Computed values

r2SCAN+rVV10 predicts that a freestanding (101)-oriented Hf0.5Zr0.5O2 thin film 4 cation layers thick, cut from the ferroelectric orthorhombic Pca2_1 phase (polar axis c, Hf and Zr in alternate planes, with 1 × (OH⁻ added on the positive face and H⁺ added on the negative face) per 37 Å² cell) (remark: not checked against measurements; the bare film is only metastable) has a H2O adsorption energy per pair of charges placed on the faces, relative to the clean slab (negative if exothermic) of -2.978 eV.